First-principles data

GeTa3(PO4)6 [R3, No. 146] | r2SCAN | gap slope with pressure 38.2 meV/GPa | calculated gap slope with log volume -2.46 eV | calculated least direct gap slope with log volume -2.42 eV | hydrostatic bulk modulus 64.6 GPa
MgAuF6 [R-3] | r2SCAN | gap slope with pressure -10.1 meV/GPa | calculated gap slope with log volume 0.32 eV | calculated least direct gap slope with log volume 0.84 eV | log moment slope with log volume 0.00 | hydrostatic bulk modulus 31.7 GPa